r²SCAN+rVV10 with HSE06 band edges predicts that Fm-3m Cu(111) on P-3c1 Mg4Nb2O9(0001) (remark: this method failed a lab check: a barrier's change between two metals on one substrate) has an Ec − EF at the interface of 2.13 eV and an EF − Ev at the interface of 3.11 eV.
r²SCAN+rVV10 gives monoclinic niobium ditelluride (20-1) grown on cubic zinc sulfide (100) (remark: this method failed a lab check: work of separation) a work of separation of 0.326 J/m².
r²SCAN+rVV10 gives trigonal beryllium fluoride (10-10) grown on tetragonal Ba4As2O(101) a work of separation of 1.19 J/m², a minimum interfacial distance of 1.51 angstrom and an interfacial dipole shift of 1.89 eV.
r²SCAN+rVV10 predicts that tetragonal AlInAs2(001) [zincblende (100)] grown on tetragonal InPS4(100) has a work of separation of 0.333 J/m², a minimum interfacial distance of 2.55 angstrom and an interfacial dipole shift of -0.454 eV.